Simulation summary

r2SCAN+rVV10 gives tetragonal LaSnO (space group P4/nmm) an average volume per atom of 23.1 Å^3/atom.
LDA+SOC predicts that CaAg2S2 (space group P-3m1) has an average volume per atom of 19.0 Å^3/atom.
MACE-MPA-0 (machine-learned potential) gives orthorhombic HfTi$_2$GeO$_8$ (space group Immm) an average volume per atom of 11.0 Å^3/atom.
r2SCAN+D3(BJ) gives monoclinic Sr$_4$SeSI$_4$ (space group C2/m) an average volume per atom of 38.0 Å^3/atom.
DFT (r2SCAN) gives Hf2O (space group Pnnm) an average volume per atom of 15.2 Å^3/atom.
HISS predicts that tetragonal ScMo$_2$Al$_4$ (space group I4/mmm) has an average volume per atom of 16.2 Å^3/atom.
DFT (r2SCAN) predicts that tetragonal ordered Sr$_{0.5}$Ca$_{0.5}$Mg$_4$Ge$_3$ (space group I4/mmm) has an average volume per atom of 22.2 Å^3/atom.
DFT (r2SCAN) predicts that cubic Be$_3$ZnTe$_4$ (space group P$\bar{4}$3m) has an average volume per atom of 24.0 Å^3/atom.
DFT (PBEsol) gives monoclinic ordered Zr$_{2.5}$Ti$_{0.5}$Pt$_2$Ni (space group Pm) an average volume per atom of 17.4 Å^3/atom.
EAM (force field) predicts that monoclinic AuAg$_3$ (space group C2/m) has an average volume per atom of 16.9 Å^3/atom.
DFT (PBEsol) predicts that tetragonal TaW$_6$ (space group I4/mmm) has an average volume per atom of 15.9 Å^3/atom.
MACE-MPA-0 (machine-learned potential) gives tetragonal NiAl$_5$ (space group P4/mmm) an average volume per atom of 15.0 Å^3/atom.
PET-MAD-S 1.6 (machine-learned potential) gives monoclinic In$_6$Bi$_2$SbSe$_3$ (space group C2/m) an average volume per atom of 27.4 Å^3/atom.
DFT (r2SCAN) gives tetragonal VPdAu (space group I4mm) an average volume per atom of 15.1 Å^3/atom.
r2SCAN+SOC gives orthorhombic Zr$_2$VGe$_6$ (space group C222) an average volume per atom of 16.9 Å^3/atom.
DFT (PBEsol) predicts that Fe4Si3Ge (space group Im-3m) has an average volume per atom of 10.7 Å^3/atom.